Calculated properties

According to r²SCAN, Cr2Fe3Ge2 (R3m) has a magnetization M of 1.13 μB per atom.

At the r²SCAN level, AlFe3Ge (R-3m, rhombohedral) shows a magnetization M of 0.00 μB per atom.